1. Ag₁₀PtAu [Fmmm], +1.5% biaxial strain in the (100) plane: HSEsol calculated energy gap 0.00 eV
2. ordered Zr₁.₅Ti₀.₅N₂O [Amm2]: PBEsol (remark: doubtful: it relaxed to a cell whose proportions differ from the given one's by over 8%) calculated energy gap 1.11 eV
3. Al₂ZrO₅ [Cmcm]: HSE06 calculated energy gap 6.49 eV
4. In₂AsN [P4/mmm]: v2-sregTM calculated energy gap 0.00 eV